Simulation summary

Crystal  Space group  Functional  Harmonic volumetric phonon heat capacity ρc_v at 298 K calculated with r²SCAN+U [MJ/(m³·K)]
LiNiAsO4  Imma  derived from harmonic phonons (r²SCAN+U, with PBEsol+U's Born charges)  3.10
Li<sub>3</sub>CrF<sub>6</sub>  P2<sub>1</sub>/c, no. 14  derived from harmonic phonons (r²SCAN+U, with PBEsol+U's Born charges)  3.55